Sn2STe [Pm], on the lattice of Ge2STe | PBE | average nearest-neighbor distance ⟨d_NN⟩: 2.759 Å | first-shell ⟨d⟩ at the Sn site: 2.717 Å
HfTiGe2Si2 [C2], +2.4% biaxial strain in the (001) plane, other dimensions held | PBEsol | average nearest-neighbor distance ⟨d_NN⟩: 2.637 Å | minimum distance from Si to its nearest neighbors: 2.628 Å | maximum distance from Si to its first-shell neighbors: 3.367 Å
CuKH3 [I4/mcm, #140] | PBEsol (remark: doubtful: the cell's symmetry or starting geometry may have kept it from a lower structure) | average nearest-neighbor distance ⟨d_NN⟩: 1.829 Å
MoSSe, 2D sheet | LDA | average nearest-neighbor distance ⟨d_NN⟩: 2.425 Å | thickness t measured between outermost atomic centres: 3.416 Å | a-axis length: 3.135 Å | lattice constant b: 5.818 Å | average nearest-neighbor distance at the 6-coordinate Mo site: 2.475 Å
NbVCN [P4/mmm, #123], +2.4% equibiaxial strain in (001), other strain components zero | PBEsol | average nearest-neighbor distance ⟨d_NN⟩: 2.161 Å | minimum distance from V to its nearest neighbors: 2.161 Å | maximum distance from V to its first-shell neighbors: 2.177 Å
Sn2SSe, 2D sheet, fixed Ge2SSe cell | PBEsol | average nearest-neighbor distance ⟨d_NN⟩: 2.651 Å | thickness t measured between outermost atomic centres: 3.294 Å | first-shell ⟨d⟩ at the Sn site: 2.776 Å
PbMgO2, 2D sheet, biaxial strain ε_∥ = +4% | PBEsol | average nearest-neighbor distance ⟨d_NN⟩: 2.189 Å | thickness t measured between outermost atomic centres: 10.32 Å | minimum distance from O to its nearest neighbors: 2.064 Å | maximum distance from O to its first-shell neighbors: 2.354 Å
tantalum(IV) selenide (TaSe2), 2D sheet, fixed TaS2 cell | PBE | average nearest-neighbor distance ⟨d_NN⟩: 2.594 Å | thickness t measured between outermost atomic centres: 3.422 Å | average nearest-neighbor distance at the 3-coordinate Se site: 2.594 Å
HfTi3N4 [Cmmm], +3% biaxial strain in the (100) plane, other dimensions held | r2SCAN | average nearest-neighbor distance ⟨d_NN⟩: 2.189 Å | minimum distance from Ti to its nearest neighbors: 2.176 Å | maximum distance from Ti to its first-shell neighbors: 2.225 Å
ZnWO4 [P2/c], +1% biaxial strain in the (001) plane, other dimensions held | PBE | average nearest-neighbor distance ⟨d_NN⟩: 1.896 Å | minimum distance from W to its nearest neighbors: 1.815 Å | maximum distance from W to its first-shell neighbors: 2.165 Å
La3Cs3Si2I4 [Cc, #9], +1% equibiaxial strain in (001), other strain components zero | PBE | average nearest-neighbor distance ⟨d_NN⟩: 3.262 Å | minimum distance from I to its nearest neighbors: 3.267 Å | maximum distance from I to its first-shell neighbors: 3.855 Å
CaLiHGeO4 [P21, #4], fixed LiCaHSiO4 cell | PBEsol | average nearest-neighbor distance ⟨d_NN⟩: 1.614 Å | average nearest-neighbor distance at the 4-coordinate Ge site: 1.756 Å
Pb4SnTe5 [C2/m], +1% biaxial strain in the (100) plane, other dimensions held | PBEsol | average nearest-neighbor distance ⟨d_NN⟩: 3.201 Å | minimum distance from Sn to its nearest neighbors: 3.172 Å | maximum distance from Sn to its first-shell neighbors: 3.185 Å
TiHfN [Cmmm, #65], +3% equibiaxial strain in (001), other strain components zero | PBEsol | average nearest-neighbor distance ⟨d_NN⟩: 2.156 Å | minimum distance from Hf to its nearest neighbors: 2.231 Å | maximum distance from Hf to its first-shell neighbors: 2.262 Å
BiSb3Se4Te2, 2D sheet, biaxial strain ε_∥ = +1.6% | PBE | average nearest-neighbor distance ⟨d_NN⟩: 2.856 Å | thickness t measured between outermost atomic centres: 7.152 Å | minimum distance from Sb to its nearest neighbors: 2.704 Å | maximum distance from Sb to its first-shell neighbors: 3.148 Å
InNi2Sb [Pmn21, #31], [001], [010] shear strain component = +1.8% | PBEsol | average nearest-neighbor distance ⟨d_NN⟩: 2.558 Å | minimum distance from In to its nearest neighbors: 2.633 Å | maximum distance from In to its first-shell neighbors: 2.836 Å